Calculated properties

amorphous Al2O3 with 7.2 OH/nm², reaction O-H* + AlMe3 → O-AlMe2* + CH4 (AlMe3 = trimethylaluminium), 1.11 nm² cell, gas at 10 Pa
functional: transition-state theory on HSE06-D3(BJ)//r2SCAN+rVV10
remark: not checked against measurements; one patch of a glass that a learned potential made; the slab has a lower form
Ea for desorption of the gaseous product (Arrhenius, 250 °C): 0.12 eV
log10 k_des (k_des in s⁻¹) for the gaseous product at 250 °C: 11.9

methylated amorphous SiO2 as a model for SiOCH, with 2.8 Si–CH3 nm⁻² and 1.4 OH nm⁻², reaction O-H* + AlEt3 → O-AlEt2* + C2H6 (AlEt3 = triethylaluminium), 1.45 nm² cell, gas at 10 Pa
functional: transition-state theory on optB88-vdW//r2SCAN+rVV10
remark: not checked against measurements; one patch of a glass that a learned potential made; the slab may have a lower form
Ea for desorption of the gaseous product (Arrhenius, 250 °C): 0.44 eV
log10 k_des (k_des in s⁻¹) for the gaseous product at 250 °C: 10.7